DFT results

## orthorhombic aluminum vanadium oxide AlVO4 (Cmm2)
DFT-r2SCAN results
electronic contribution to the dielectric constant from r2SCAN: 5.32

## hexagonal aluminum rhodium oxide AlRhO3 (P63/mmc)
DFT-r2SCAN results
electronic contribution to the dielectric constant from r2SCAN: 5.81

## rhombohedral cesium tin hydride CsSnH3 (R3m)
DFT-r2SCAN results
electronic contribution to the dielectric constant from r2SCAN: 4.83

## RaGeO3 (P212121)
DFT-r2SCAN results
electronic contribution to the dielectric constant from r2SCAN: 3.07

## kesterite Ag2ZnGeS4 (I-4)
DFT-r2SCAN results
electronic contribution to the dielectric constant from r2SCAN: 6.48

## monoclinic Hg4Ga2Te6IBr (Cm)
DFT-r2SCAN results
electronic contribution to the dielectric constant from r2SCAN: 8.92

## monoclinic TaOBr3 (P21/m)
DFT-r2SCAN results
electronic contribution to the dielectric constant from r2SCAN: 3.32

## rhombohedral BeAl5C2N3 (R3m)
DFT-r2SCAN results
electronic contribution to the dielectric constant from r2SCAN: 5.21

## orthorhombic TeSeO4 (Pmc21)
DFT-r2SCAN results
electronic contribution to the dielectric constant from r2SCAN: 4.49

## monoclinic zinc aluminum fluoride ZnAlF5 (C2/c)
DFT-r2SCAN results
electronic contribution to the dielectric constant from r2SCAN: 2.12

## PtSn2O6 (P42/mnm)
DFT-r2SCAN results
electronic contribution to the dielectric constant from r2SCAN: 5.47

## tetragonal calcium tantalum oxide CaTa2O6 (P42/mnm)
DFT-r2SCAN results
electronic contribution to the dielectric constant from r2SCAN: 4.68